At the r²SCAN+rVV10 level, the Ga3MgNi4(10-10) surface [R-3m, No. 166] (d_slab = 4.7 Å) (remark: doubtful: the cells may differ in a second way, such as a distortion that only some of them made, so their differences needn't come from the stated change) shows a vacuum work function of 3.93 eV.
At the DFT-LDA level, diuranium trinitride [P-3m1, No. 164] shows an electronic DOS in a window of about ±0.2 eV centered on the Fermi energy of 1.323 states/eV per atom, a spin polarization around the Fermi energy of 46.38 % and a largest local magnetic moment (spin contribution) of 1.349 μB.
According to GGA-PBEsol, the ilmenite magnesium titanium trioxide(10-11) surface (d_slab = 12.5 Å) has a CBM depth below vacuum of 2.83 eV.
At the r²SCAN0 level, Ca6HfS6Se2 [Fm-3m, No. 225] (remark: doubtful: it includes the strain energy of another functional's geometry) shows a mixing energy relative to Ca6HfS8 and Ca6HfSe8 in the Fm-3m structure of 12.01 meV per atom.
According to r²SCAN+rVV10, a V_Si[0] center in Fe4Nb5Si4 [I4/m, No. 87] (26-atom supercell, referenced to the pure elements) (remark: doubtful: it includes the strain energy of another functional's geometry) has a formation energy E_f of 1.64 eV.
According to WC, Sn substituting for Ga (site 1 of 2) in SrGa4O7 [C2/c] (1 in 8) (remark: doubtful: it includes the strain energy of another functional's geometry) has a substitution energy of 2.14 eV.
According to r²SCAN, a Co_Ni center in CaCu2Ni3 [P6/mmm, No. 191] (1/18 substitution) (remark: doubtful) has a total magnetic moment per cell of 5.491 μB.
At the PET-OMat-S+D3(BJ) (machine-learned potential) level, a Te_S[0] center in S2TeZn3 [Imm2, No. 44] (30-atom supercell, referenced to the pure elements) shows a formation energy E_f of 1.11 eV.
According to r²SCAN+SOC, Au2MgSc [Fm-3m, No. 225] has an electronic DOS in a window of about ±0.2 eV centered on the Fermi energy of 0.480 states/eV per atom and a mean Fermi speed of 6.947 10⁵ m/s.
According to HSE06@PBE, a V_Au[0] center (site 2 of 2) in potassium chloroaurate [P21/c, No. 14] (cell size N_atoms = 24) has a calculated largest energy gap near the Fermi level of 1.697 eV, a calculated energy separation between the highest filled and lowest empty states of 1.048 eV, a total magnetic moment per cell of 0.999 μB and a largest local magnetic moment (spin contribution) of 0.347 μB.
At the HSE level, the AgPt5(110) surface [P4/mmm, No. 123] (d_slab = 3.9 Å) shows a calculated E_gap of 0.00 eV.
According to r²SCAN, the orthorhombic ruthenium diboride(100) surface (d_slab = 8.6 Å) has an electronic DOS in a window of about ±0.2 eV centered on the Fermi energy of 0.272 states/eV per atom.
At the HSE level, the Al3Sc3Si2Zn(10-10) surface [P-62m, No. 189] (d_slab = 17.4 Å) shows a calculated E_gap of 0.00 eV.
At the GGA-PBEsol level, the In3PSb2(010) surface [Cm, No. 8] (d_slab = 13.4 Å) shows an E_vac − E_VBM of 4.62 eV.
At the GGA-PBEsol level, the low-temperature orthorhombic sodium cyanide(001) surface [Pmmn, No. 59] (d_slab = 19.4 Å) shows an E_surf of 0.48 J/m^2.
According to DFT-LDA, the Cu5Ta(110) surface [P4/mmm, No. 123] (d_slab = 7.7 Å) has a vacuum work function of 4.64 eV.
At the WC level, an Au_Al center (next to 6 Al and 8 Ru) in Al3Ru2 [I4/mmm, No. 139] (1/15 substitution) (remark: doubtful: it includes the strain energy of another functional's geometry) shows a substitution energy of 2.19 eV.
According to CAM-B3LYP, a F_O center (site 2 of 3) in barium metavanadate [C2/m, No. 12] (1/36 substitution) has a total magnetic moment per cell of 1 μB and a largest local magnetic moment (spin contribution) of 0.456 μB.
At the MS0 level, a V_Cs[0] center in As2Cs2Ge [Ibam, No. 72] (cell size N_atoms = 30) shows a total magnetic moment per cell of 0.997 μB and a largest local magnetic moment (spin contribution) of 0.101 μB.
According to r²SCAN, a (10-10) film of Cl6LiTiTl2 (≈12-Å-thick layer with the outermost Cl substituted by F, indices in the ordered crystal's lattice basis) has an E_vac − E_VBM of 4.52 eV.
According to DFT-LDA, the Hg2ORb4(110) surface [C2/m, No. 12] (d_slab = 8.2 Å) has an electronic DOS in a window of about ±0.2 eV centered on the Fermi energy of 0.502 states/eV per atom.
At the vdW-DF-C09 level, an O_i[0] center in La2Pt2Y [P4/mbm, No. 127] (30-atom supercell, referenced to the pure elements) (remark: doubtful: it includes the strain energy of another functional's geometry) shows a formation energy E_f of -6.11 eV.
At the optB88-vdW level, a Mo_P[0] center in molybdenum monophosphide [P63/mmc, No. 194] (36-atom simulation cell, +1% equibiaxial strain parallel to (0001)) shows an electronic DOS in a window of about ±0.4 eV centered on the Fermi energy of 0.465 states/eV per atom.
At the HSE level, a sheet of CoI3 [C2/m, No. 12] (3L) shows an E_vac − E_VBM of 6.02 eV.
At the GGA-PBEsol level, AlAs3Ga3Sb [R3m, No. 160] shows a formation energy from the elements of -0.26 eV atom⁻¹.
According to GGA-PBEsol, Hf3In [P63/mmc, No. 194] has a compression modulus of 115 GPa.
According to r²SCAN, an Ir_Pd center in hexagonal palladium monotelluride (1/16 substitution) has a substitution energy of 0.70 eV.
At the r²SCAN+rVV10 level, Ni5Ga2Si [I4/mmm] (remark: doubtful: the average over energy may be far from the value at the Fermi level itself, and can even change the other way) shows an electronic DOS in a window of about ±0.4 eV centered on the Fermi energy of 0.560 states/eV per atom.
According to HSE, an Ir_Rh center in a sheet of RhS3Sb (1/8 substitution) has a calculated largest energy gap near the Fermi level of 1.079 eV and a calculated energy separation between the highest filled and lowest empty states of 1.079 eV.
According to AM05, the (100) surface of Zn2Sn2GeO8 [C2/m] (15.6 Å film) has an E_vac − E_VBM of 7.07 eV.
According to HSE03, an Ag_Pt center (12-fold site) in Al2CuPt2Ti [P2/m, No. 10] (1/12 substitution) has an electronic DOS in a window of about ±0.4 eV centered on the Fermi energy of 0.345 states/eV per atom.
At the PET-OMat-S (machine-learned potential) level, a Be_Mg center in MgO6Pt3 [Cmmm, No. 65] (1/4 substitution) shows a substitution energy of 2.07 eV.